[LDA on r²SCAN+rVV10 geometries] a shorted capacitor of polar (Pca21) ZrO2 (001) between VO2-ended SrVO3(001) electrodes, 8 cation planes thick, cubic perovskite SrVO3 strained to fit the film, abrupt single-domain model, polarization counted from cubic fluorite (remark: the same calculation in HSE06 missed its lab check; the electrode is strained by up to 6.3%; an electrode reconstructed; sensitive to spin): EC − EF at the interface that the polarisation points away from = 1.04 eV, Φn (P pointing toward the interface) = 2.11 eV, p-type SBH (polarization away from the interface) = 2.78 eV, φBp at the interface where P points from the film into the electrode = 1.71 eV